First-principles data

transition-state theory on rev-vdW-DF2//r2SCAN+rVV10 predicts that the reaction O-H* + HfCl4 → O-HfCl3* + HCl at a full inhibitor layer of trimethoxy(propyl)silane (bound by Si(nPr)(OMe)3 + H* → SiC5H13O2* + CH4O; 2.5 per nm²), less one molecule per cell, on amorphous HfO2 with 6.7 OH per nm² (1.19 nm² cell, gas at 10 Pa) (remark: not checked against measurements; one patch of a glass that a learned potential made; with estimated vibrations) has a log10(r$_{net}$ / s⁻¹) per site at 150 °C, competing reactions neglected of 3.9, a log10(r$_{net}$ / s⁻¹) per site at 250 °C, competing reactions neglected of 4.1 and a log10(r$_{net}$ / s⁻¹) per site at 350 °C, competing reactions neglected of 4.0.
transition-state theory on optB88-vdW//r2SCAN+rVV10 gives the reaction [C4H9S]* + Ru(C6H6)(chd) → [C4H9S]Ru(C6H6)* + chd (Ru(C6H6)(chd) = (benzene)(1,3-cyclohexadiene)ruthenium) at a full inhibitor layer of butanethiol (bound by BuSH → C4H9S* + ½ H2; 5.7 per nm²), less one molecule per cell, on Ru (0001), bare (10 Pa gas pressure, 1.57 nm² cell) (remark: not checked against measurements; from a constrained structure, not a true saddle; the final products' energy is unknown; with estimated vibrations) a log10(r$_{net}$ / s⁻¹) per site at 150 °C, competing reactions neglected of -36.8, a log10(r$_{net}$ / s⁻¹) per site at 250 °C, competing reactions neglected of -30.0 and a log10(r$_{net}$ / s⁻¹) per site at 350 °C, competing reactions neglected of -25.4.
transition-state theory on HSE06-D3(BJ)//r2SCAN+rVV10 predicts that the reaction C6H4N3* + H2O → benzotriazole + OH* at a full inhibitor layer of benzotriazole (bound by benzotriazole + OH* → C6H4N3* + H2O; 2.1 per nm²) on a-SiO$_2$ with a surface OH coverage of 4.1 per nm² (10 Pa gas pressure, 1.45 nm² cell) (remark: r2SCAN+rVV10 missed its lab check on layers' densities and losses; a higher saddle may lie on the way; one patch of a glass that a learned potential made; the slab has a lower form) has a log10(r$_{net}$ / s⁻¹) per site at 150 °C, competing reactions neglected of -0.1, a log10(r$_{net}$ / s⁻¹) per site at 250 °C, competing reactions neglected of 0.0, a log10(r$_{net}$ / s⁻¹) per site at 350 °C, competing reactions neglected of 0.1 and a log10(r$_{net}$ / s⁻¹) per site at 450 °C, competing reactions neglected of 0.2.
transition-state theory on r2SCAN+rVV10 gives the reaction N-H* + MoOF4 → N-MoOF3* + HF at a full inhibitor layer of acetylacetone (enol) (bound by Hacac + NH2* → C5H7O2* + NH3; 3.4 per nm²) on amorphous Si3N4 with 4.3 NH2 and 4.3 NH per nm² (1.16 nm² cell, gas at 10 Pa) (remark: not checked against measurements; from a constrained structure, not a true saddle; its edge-sharing tetrahedra may be unusually reactive; one patch of a glass that a learned potential made; the slab has a lower form; with estimated vibrations) a log10(r$_{net}$ / s⁻¹) per site at 250 °C, competing reactions neglected of -4.6, a log10(r$_{net}$ / s⁻¹) per site at 400 °C, competing reactions neglected of -3.1 and a log10(r$_{net}$ / s⁻¹) per site at 550 °C, competing reactions neglected of -2.3.
transition-state theory on optB88-vdW//r2SCAN+rVV10 gives the reaction [C5H7N2]* + Mo(CO)6 → [C5H7N2]Mo(CO)5* + CO at a full inhibitor layer of 1,3-dimethylimidazol-2-ylidene (bound by IMe → C5H7N2* + ½ H2; 3.4 per nm²) on W (110), bare (10 Pa gas pressure, 1.48 nm² cell) (remark: not checked against measurements; from a constrained structure, not a true saddle; the final products' energy is unknown; with estimated vibrations) a log10(r$_{net}$ / s⁻¹) per site at 150 °C, competing reactions neglected of -38.3, a log10(r$_{net}$ / s⁻¹) per site at 250 °C, competing reactions neglected of -31.5 and a log10(r$_{net}$ / s⁻¹) per site at 350 °C, competing reactions neglected of -26.8.
transition-state theory on optB88-vdW//r2SCAN+rVV10 predicts that the reaction MoCp2H2 → MoH2(C5H5)* + C5H5* (MoCp2H2 = bis(cyclopentadienyl)dihydridomolybdenum) at a full inhibitor layer of acetylacetone (enol) (bound by Hacac → C5H7O2* + ½ H2; 3.4 per nm²), less one molecule per cell, on bare TiN(100) (1.78 nm² cell, gas at 10 Pa) (remark: not checked against measurements; a structure isn't fully relaxed; from a constrained structure, not a true saddle; its electronic state is in doubt; the final products' energy is unknown; with estimated vibrations) has a log10(r$_{net}$ / s⁻¹) per site at 150 °C, competing reactions neglected of -38.1, a log10(r$_{net}$ / s⁻¹) per site at 250 °C, competing reactions neglected of -31.0 and a log10(r$_{net}$ / s⁻¹) per site at 350 °C, competing reactions neglected of -26.1.
transition-state theory on HSE06-D3(BJ)//r2SCAN+rVV10 gives the reaction OH* + Hacac → acac* + H2O (Hacac = acetylacetone (enol)) on a-Al$_2$O$_3$ with a surface OH coverage of 7.2 per nm² (10 Pa gas pressure, 1.11 nm² cell) (remark: r2SCAN+rVV10 missed its lab check on sticking probabilities; one patch of a glass that a learned potential made; other bonds change too; the slab has a lower form) a log10(r$_{net}$ / s⁻¹) per site at 150 °C, competing reactions neglected of 4.1, a log10(r$_{net}$ / s⁻¹) per site at 250 °C, competing reactions neglected of 4.1, a log10(r$_{net}$ / s⁻¹) per site at 350 °C, competing reactions neglected of 3.5 and a log10(r$_{net}$ / s⁻¹) per site at 450 °C, competing reactions neglected of 2.9.
transition-state theory on optB88-vdW//r2SCAN+rVV10 gives the reaction HfCp(NMe2)3 → Hf(C5H5)(NMe2)2* + NMe2* (HfCp(NMe2)3 = (cyclopentadienyl)tris(dimethylamido)hafnium) on Mo (110), bare (10 Pa gas pressure, 1.12 nm² cell) (remark: r2SCAN+rVV10 missed its lab check on sticking probabilities; crowded by its periodic images; with estimated vibrations) a log10(r$_{net}$ / s⁻¹) per site at 150 °C, competing reactions neglected of 4.1, a log10(r$_{net}$ / s⁻¹) per site at 250 °C, competing reactions neglected of 4.0, a log10(r$_{net}$ / s⁻¹) per site at 350 °C, competing reactions neglected of 3.6 and a log10(r$_{net}$ / s⁻¹) per site at 450 °C, competing reactions neglected of 3.1.